First-principles data

Compound & Symmetry & System & Theory & Remark & Result \\
\hline
amorphous In-Ga-Zn-O (In:Ga:Zn = 1:4:1) & - & H atom (of a hydroxyl; nearest O at 0.984 and 1.99 Å; its O has Ga at 1.90 Å (which has 4 O), Ga at 2.05 Å (5 O)) at interstitial H (charge +1; as a hydroxyl; nearest metals Ga at 2.4 Å, Ga at 2.4 Å, Ga at 2.8 Å, Zn at 3.0 Å and Ga at 3.1 Å) & r²SCAN & such values missed their lab check, which had only other elements; a learned potential made the glass & ²H NMR quadrupolar coupling parameter C_Q 0.237 MHz; asymmetry parameter η of the electric field gradient tensor 0.07 \\
AlMe2(OiPr) adsorbed on bare TiN(111), ending in Ti & - & associative (non-dissociative) adsorption at 1.08 nm⁻² & r²SCAN+rVV10 & the program warned about an electronic state; the slab's magnetism is unchecked; the slab's magnetism is probably much exaggerated; at best metastable, as a reacted form is lower in r2SCAN+rVV10 & deformation energy of the surface 0.15 eV; energy cost of distorting the adsorbate from its free geometry to its adsorbed geometry 3.07 eV; interaction term of the adsorption energy, with adsorbate and surface in their deformed geometries -6.16 eV; adsorption energy contribution from nonlocal vdW correlation -0.61 eV \\
amorphous SiO2 with one OH group to six Si (modelled as Si36O75H6) & - & reaction Si-O + HBr → Si-Br + H-O of one molecule with one Si-O bond, at one 1.61 Å bond picked for a low product, with the attacked Si bonded to 4 O, and the leaving O to 2 Si at an angle of 141° to the bond & rev-vdW-DF2 on r²SCAN+rVV10 geometries & the same calculation in r2SCAN+rVV10 missed its lab check on reaction energies; the glass is a bond-switching model & reaction energy ΔE referenced to the isolated molecule and the bare glass, negative if favorable -0.20 eV \\
Si–O bond rupture on acid hydrolysis of Si(OH)$_3$-OH with H$_3$O⁺ in aqueous medium & - & 2 additional explicit water molecules, 1 M etchant, associative mechanism & ωB97M-V/C-PCM//B3LYP-D4 & this method missed its lab check; the change with temperature is unreliable; probably too high, as the hydronium must stay beside the bond & log10(k$_{Eyring}$/s⁻¹) per bond at 80 °C with 1 mol/L etchant 3.6; log10(k$_{Eyring}$/s⁻¹) per bond at 160 °C with 1 mol/L etchant 3.8 \\
anosovite-type Ta$_3$N$_5$ & - & point defect Ag$_{\mathrm{Ta}}$, 8f position, CN = 6 (N), average neighbour distance 2.09 Å & DD-RSH-CAM & a charge may not be stable; a further charge may be stable & highest thermodynamically stable charge state 4 e \\
amorphous In-Ga-Zn-O (In:Ga:Zn = 3:2:1) & - & O atom (bonded to 2 In and 2 Ga; 2.94 Å from the defect) at interstitial H (charge -1; as a hydroxyl; nearest metals Ga at 2.4 Å, In at 2.7 Å, Ga at 2.8 Å, Ga at 3.0 Å and Ga at 3.0 Å) & r²SCAN & not checked against measurements; a learned potential made the glass; metals trap two of the electrons, and in HSE06 such forms are almost never as stable as charge +1; without the cell's charged background, about 0.2 eV higher per unit of positive charge; with the core hole its sign may differ & O 1s BE shift (initial state only) vs. mean O BE of the defect-free film -0.41 eV; initial-state oxygen 1s core-electron binding energy minus that of the same atom without the defect -0.77 eV \\
the reaction Co(acac)2(g) + 2 SiH2I2(g) → CoSi2(s) + 3/2 CH3CCC(CH3)O(g) + 5/2 CO(g) + 5/2 H2(g) + 4 HI(g) & - & acac: acetylacetonate & rev-vdW-DF2 & this method missed its lab check, putting depositions too far uphill & electronic contribution to the reaction energy 7.57 eV; free energy change of the reaction at 200 °C, 1 bar of each gas 1.36 eV; free energy change of the reaction at 300 °C, 1 bar of each gas 0.27 eV; free energy change of the reaction at 400 °C, 1 bar of each gas -0.83 eV \\
W₁ on 1.5% biaxially strained (tensile) monolayer WSe$_2$ & - & - & rev-vdW-DF2 & the same calculation in r2SCAN+rVV10 missed its lab check on barriers; a closer site of lower spin may have been missed; the adatom is metastable, as it's lower once it enters or rearranges the surface & activation energy for adatom hopping along the easiest direction 0.370 eV \\
IrF$_6$* + B* → IrF$_5$* + BF* on Ir(100) & - & - & RPBE//rev-vdW-DF2 & - & barrier height from the separately adsorbed reactants 0.68 eV \\
monoclinic ZrO2 & P21/c & Pb on Zr's site, charge +1, spin 1/2, about C1 symmetry, nucleus: Zr with 7 O at 2.08 to 2.23 Å, 2.08 Å from the atom with the most spin & PBEsol on HSE06 geometries & the isotropic part lacks core polarization & axial hyperfine parameter b of ⁹¹Zr (defined by A∥ = a + 2b) -0.40 MHz \\
Ge & - & point defect Mn$_{\mathrm{i}}$, at the measured lattice, charge +1, spin 2, about C3v symmetry, nucleus: Mn with 10 Ge at 2.46 to 2.89 Å, part of the defect and with the most spin & HSE & transition-metal guests' couplings missed their lab check; the orbital term is left out, and may be large & A$_{iso}$(⁵⁵Mn) -109 MHz; A$_{aniso}$(⁵⁵Mn) (A∥ = A$_{iso}$ + 2A_aniso) -15.3 MHz \\
gas-phase oxidative addition WCp2 + GeH4 → WH(GeH3)Cp2 & - & - & ωB97X-D3(BJ) & - & Hirshfeld charge of the tungsten atom in the product 0.16 e \\
antiferrodistortive SrTiO$_3$ & - & point defect Va$_{\mathrm{Sr}}$, N↑ − N↓ equivalent to 1 μB at q = -1 and 0 μB at q = -2 & HISS & one charge is never the lowest (negative U); depends on the cell's size; the host itself traps this carrier about as well; may include a distortion of the host itself; this method missed its lab check & trap level E$_t$ − E$_v$ (−1/−2) 0.78 eV; trap depth E$_c$ − E$_t$ (−1/−2) 3.28 eV \\
amorphous HfO$_2$ with 6.7 OH groups/nm² & - & surface Hf atom (bonded to 6 O, and to Cl of the adsorbate; 3.1 Å below the adsorbate-free surface's top heavy atom) beside intact adsorbed Si2Cl6, adsorption density 0.84 nm⁻² & PBEsol ΔSCF on r²SCAN+rVV10 geometries & its lab check passed, but had no case like this; one small patch, and a learned potential made the glass; at best metastable, as a reacted form is lower; less sure for a transition metal in a compound & E$_B$(Hf 4f7/2) − E$_B$(substrate Hf 4f7/2) 0.48 eV \\
vapor-phase ligand metathesis of Ta(CH$_3$)$_3$Cl$_2$ with GeH$_4$ giving TaH(CH$_3$)$_3$Cl and GeH$_3$Cl & - & - & PW6B95-D3(BJ)//ωB97X-D3(BJ) & not checked against measurements & ΔH$_{rxn}$ at 298 K 117.9 kJ/mol \\
homogeneous gas reaction in which MoI$_4$ oxidatively adds H$_2$ to afford MoH$_2$I$_4$ & - & - & r²SCAN-D4//ωB97X-D3(BJ) & the same calculation in ωB97M-V missed its lab check on transition metals' reaction enthalpies & ΔH$_{rxn}$ at 298 K 100.5 kJ/mol \\
amorphous ZrO$_2$ film on amorphous Al$_2$O$_3$ & - & O vacancy (charge 0; 3.0 Å into the amorphous Al2O3 from the interface; nearest its centre are Al at 1.6 Å, Al at 1.8 Å and Al at 2.1 Å) in a stack & PBEsol on HSE06 geometries & atoms' shifts narrowly missed their lab check; one small model of the interface & initial-state shift in the 2p binding energy of one aluminum atom caused by the defect centered 1.6 Å away -0.30 eV; initial-state shift in the 2p binding energy of one aluminum atom caused by the defect centered 1.8 Å away 0.04 eV; initial-state shift in the 2p binding energy of one aluminum atom caused by the defect centered 2.1 Å away 0.08 eV; initial-state shift in the 1s binding energy of one oxygen atom caused by the defect centered 2.2 Å away 0.33 eV; defect-induced O 1s BE shift without final-state effects (one atom 2.6 Å from the defect center, lower signed value of the 2 site types there) 0.00 eV; change in O 1s binding energy on introducing the defect (initial-state model, 2-atom average for the higher-valued of 2 kinds of site 2.6 Å from the defect centre) 0.12 eV \\
MoCl$_5$* → MoCl$_4$* + Cl* on Mo(321) precovered with 10.8 NH/nm² & - & surface cell area 1.11 nm² & harmonic transition-state theory on r²SCAN+rVV10//rev-vdW-DF2 & the same calculation in rev-vdW-DF2 missed its lab check on clean surfaces' barriers; the layer rearranges into a higher form than its reference, and a lower one may exist; the saddle has no imaginary mode on a rigid slab; may be too fast, as any rise to the separated fragments isn't counted & decadic logarithm of the forward rate coefficient in s⁻¹ at 200 °C 10.7; decadic logarithm of the forward rate coefficient in s⁻¹ at 300 °C 11.0; decadic logarithm of the forward rate coefficient in s⁻¹ at 400 °C 11.3 \\
NbAl$_3$ & I4/mmm & D0₂₂ structure, uniaxial compression along [001], other stresses relaxed & r²SCAN & - & lateral strain normal to both the load axis and [100] at 12% axial compression 3.2 %; lateral strain normal to both the load axis and [100] at 14% axial compression 4.3 %; lateral strain normal to both the load axis and [100] at 16% axial compression 5.6 % \\
polar orthorhombic (Pca21) ZrO$_2$ with Ho on 6.25% of the cation sites and compensating vacancies on 1.56% of the O sites & - & stress-free, single Zr$_{30}$Ho$_2$O$_{63}$ special quasirandom structure, collective polarization reversal through the nonpolar tetragonal intermediate & r²SCAN & the same calculation in r2SCAN+rVV10 missed its lab check; real films switch at far lower fields & theoretical intrinsic coercivity from the steepest slope of the polarization-reversal path, forward 7.7 MV/cm; theoretical intrinsic coercivity from the steepest slope of the polarization-reversal path, backward 5.8 MV/cm \\
H2 adsorbed on Rh(100) & - & - & rev-vdW-DF2 & this method missed its lab check; some starts fell apart, so it may be short-lived & ΔE$_{ads}$ (negative for stable adsorption) -0.05 eV \\
H-terminated 4H-SiC(000$\bar{1}$) (one H per top C) with 6.1 H per nm² replaced by Cl & - & reaction H(surface) + HCl(g) → Cl(surface) + H2(g), 0.98 nm² surface cell & r²SCAN+rVV10 & this method missed its lab check on metals; on the hexagonally stacked one of this polytype's two terraces & mean reaction energy between zero coverage and this coverage 0.94 eV; ΔE$_r$ averaged over the coverage interval starting at 3.1 nm⁻² and ending at this coverage 1.16 eV \\
the gas-phase dissociation Ti(CH2tBu)Cl3⁻ → TiCl3 + CH2tBu⁻ & - & - & ωB97M-V//ωB97X-D3(BJ) & not checked against measurements & dissociation energy (T = 0 K) 4.40 eV \\
α-cristobalite SiO$_2$(101) with 4.9 single Si-OH groups per nm² & - & reaction O-VO(OiPr)2* + H2O → O-VO(OH)(OiPr)* + iPrOH (co-reactant's ligand exchange; following O-H* + VO(OiPr)3 → O-VO(OiPr)2* + iPrOH; the grafted V is bonded to one O of the surface), 1.63 nm² surface cell & RPBE//r²SCAN+rVV10 & not checked against measurements; the reference surface relaxed to a lower form & reactant adsorption energy (negative if bound) -0.35 eV; energy of reaction between isolated reactants and isolated products 0.05 eV; reaction energy at the most stable site found, from separated reactants to separated products -0.02 eV; reaction energy to the adsorbed product state, referenced to the separated reactants, before desorption -0.11 eV; E$_{des}$ (product) 0.16 eV \\
reaction Ni(CH2CHCH2)(Cp)* + H* → Ni(Cp)* + CH3CHCH2* on Si-terminated NiSi2(111) precovered with 5.2 H per nm² & - & surface cell area 1.15 nm² & harmonic transition-state theory on r²SCAN+rVV10//rev-vdW-DF2 & the same calculation in rev-vdW-DF2 missed its lab check on clean surfaces' barriers; the barrier may be too high, as the path starts above the reactants' lowest state; a lower path, on which other bonds change too, may exist; the path may rise further; only an estimate, as no saddle converged; may be too fast, as any rise to the separated fragments isn't counted & log10 of the forward rate constant in s⁻¹ at 200 °C, per site at unit coverages -7.8; log10 of the forward rate constant in s⁻¹ at 300 °C, per site at unit coverages -4.1; log10 of the forward rate constant in s⁻¹ at 400 °C, per site at unit coverages -1.5 \\
ordered Hf$_{0.5}$Zr$_{0.5}$O$_2$ & Pc & Y$_{\mathrm{Hf}}$–H$_{\mathrm{i}}$ complex, polar orthorhombic phase, Hf and Zr in alternate (001) planes, charge +1, spin 1/2, about C1 symmetry, nucleus: Zr with 7 O at 2.09 to 2.27 Å, 2.11 Å from the atom with the most spin & r²SCAN on HSE06 geometries & the isotropic part lacks core polarization; in a test radical the isotropic part was over 25% off the all-electron value & axial hyperfine parameter b of ⁹¹Zr (defined by A∥ = a + 2b) 0.30 MHz \\
hydroxylated α-Al$_2$O$_3$(0001) with a bridging OH density of 15.3 nm⁻² & - & gain peak (mostly the C-H stretch of CH bonded to two C and Ru) in the infrared difference spectrum (after less before, reacting groups only, field normal to the surface, 20 cm-1 line width) of the step O-H* + RuCp2 → O-Ru(C5H5)* + CpH, cell area 1.4 nm² & r²SCAN+rVV10 & such values missed their lab check in r2SCAN+rVV10; the product may have lower forms & harmonic normal-mode frequency 3209 1/cm \\
CuAl$_2$ & I4/mcm & freestanding 1.1-nm-thick (100)-oriented thin film, [001] transport at 300 K, 11-atomic-layer slab with two Al-terminated surfaces, each cleaved 1.09 Å above the underlying Al layer, top side carrying an ordered H adlayer of 3.5 × 10¹⁴ atoms/cm² & PBEsol on rescaled r²SCAN geometries & not checked against measurements; partly reconstructed from the ideal cut & ballistic conductance per unit width G/W 11.8 G₀/nm; Sharvin conductance per unit cross section G$_{Sh}$/A 0.826 ×10¹⁵ S/m²; ballistic conductance per unit area normalised by its bulk value 0.723; conductivity ratio σ/σ$_{bulk}$ assuming equal, constant relaxation times 0.549; ballistic conductance relative to the clean film along the same crystal direction 0.816 \\
free-standing HfO$_2$ slab (parent phase: monoclinic P21/c, orientation: (111), cation layers: 6) & - & bare, doped with 1 La for Hf and 1 interstitial H per 49 Å² cell, dopants in the middle layers & r²SCAN+rVV10 & not checked against measurements & average change in bond vectors upon doping, cation layer 1 counted inward from the surface, mean over both sides 0.02 Å; average change in bond vectors upon doping, cation layer 2 counted inward from the surface, mean over both sides 0.06 Å; average change in bond vectors upon doping, cation layer 3 counted inward from the surface, mean over both sides 0.18 Å \\
cleavage of the Ti–O bond by aqueous HF$_2$⁻ in the Ti(OH)$_3$-OTi(OH)$_3$ cluster model of TiO$_2$ & - & extra explicit waters: 6, etchant: 1 M, path: new group binds to the metal first & ωB97M-V/C-PCM//B3LYP-D4 & this method missed its lab check; a lower path may exist; the metal has fewer neighbors than in many solids, so may react far more easily than its film; the metal may hold too few waters; ωB97M-V's barriers on metals are below measured ones; forms with a further bridge, which can be much lower, were left out & ΔG‡ at 25 °C (maximum rise in G from the reactants or any prior minimum) 40.8 kJ/mol; log10(k$_{Eyring}$/s⁻¹) per bond at 25 °C with 1 mol/L etchant 5.6 \\
Ti_Si substitutional defect at the (111) twin boundary in MnP-type NiSi & - & A = 1.14 nm² per solute & GGA-PBEsol & not checked against measurements & solute segregation energy to the energetically preferred site from a substitutional site in bulk NiSi (negative if bound) -0.46 eV \\
a shorted capacitor of tetragonal (P4mm) KNbO3 (001) between Ag(001) electrodes & - & 17 cation planes thick, ending in NbO2, fcc Ag strained to fit the film, started as one domain, polarity named as it started, planes counted from the interface that the polarization points away from & r²SCAN+rVV10 & not checked against measurements; the film split into two opposed domains, so its polarization and field are only means & out-of-plane polar off-centering of cations relative to anions in cation plane 13 -0.12 Å; out-of-plane polar off-centering of cations relative to anions in cation plane 14 -0.10 Å; out-of-plane polar off-centering of cations relative to anions in cation plane 15 -0.19 Å; out-of-plane polar off-centering of cations relative to anions in cation plane 16 -0.14 Å; out-of-plane polar off-centering of cations relative to anions in cation plane 17 -0.23 Å \\